Calculated properties

Compound & Space group & System & Method & Remark & Result \\
\hline
intermetallic V8Pd & I4/mmm, #139 & - & HSE06 hybrid DFT & - & volume 13 Å³ per atom \\
PtPd6Au & P4/mmm & neutral Pd vacancy (next to 2 Au, 8 Pd and 2 Pt), 32-atom cell & HISS & - & density of states within about 0.4 eV of the Fermi level 0.870 states/eV per atom \\
intermetallic Y3RuAl3Sn2 & P-62m, #189 & (10-10) facet, 12.4 Å thick & HSE03 & - & work function 3.3 eV \\
BiSO & I4/mmm, #139 & - & HSE06 hybrid DFT & doubtful: it includes the strain energy of another functional's geometry & formation energy -0.7 eV per atom \\